First-principles data

gaseous BH2(NHMe)
functional: PBE0-D3(BJ)
R(B-H), central atom-ligand: 1.196 angstrom
R(B-N), central atom-ligand: 1.383 angstrom
IAO partial charge of the central B atom: -0.02 e
QTAIM charge on the central B: 1.98 e